At the HSE06 hybrid DFT level, the Cl_O defect in amorphous InGaZnO₄ with a low mass density of 5.24 g cm⁻³ (at an O site with original Zn–O bonds of 2.02 and 2.04 Å and In–O bonds of 2.22 and 2.23 Å, E_F at the CBM, referenced to ½Cl₂ and ½O₂) (remark: a learned potential made the glass; not checked against measurements; one site in one model) shows a formation energy at charge +1 of 1.19 eV and a formation energy at charge -1 of 2.42 eV. According to r²SCAN+rVV10//rev-vdW-DF2, CCHCHC(CH)CHC on Ru(0001) (remark: the same calculation in rev-vdW-DF2 missed its lab check) has a formation energy with CH₄(g) and H₂(g) as reference states of 6.86 eV. According to rev-vdW-DF2, Mo(CH3NCH2)(N(CH3)2)3 adsorbed on Si-terminated hexagonal MoSi2(10-11) (remark: this method missed its lab check; some starts fell apart, so it may be short-lived) has an energy of formation from Mo(s), CH₄(g), NH₃(g) and H₂(g) of 6.70 eV. At the rev-vdW-DF2 level, Mo(CO)₃ on Mo(111) (remark: this method missed its lab check) shows an energy of formation from Mo(s), CH₄(g), H₂O(g) and H₂(g) of 2.64 eV. According to rev-vdW-DF2, atomic C on Rh(211) (remark: this method missed its lab check) has a formation energy with CH₄(g) and H₂(g) as reference states of 0.93 eV. At the r²SCAN+rVV10//rev-vdW-DF2 level, CH3NC(CH3)NCH adsorbed on Ir(111) (remark: the same calculation in rev-vdW-DF2 missed its lab check) shows an E_form (ref. CH₄(g), NH₃(g), H₂(g)) of 3.81 eV. At the r2SCAN meta-GGA level, interstitial F in a non-crystalline In-Ga-Zn mixed oxide (In:Ga:Zn = 3:2:1 by moles of metal) (site of a threefold-coordinated fluoride anion at charge -1, F bound to In at 2.14 and 2.26 Å and Ga at 2.31 Å, E_F at the bottom of the conduction band, ½F₂ reference) (remark: a learned potential made the glass; not checked against measurements; one site in one model) shows a formation energy at charge -1 of -2.60 eV.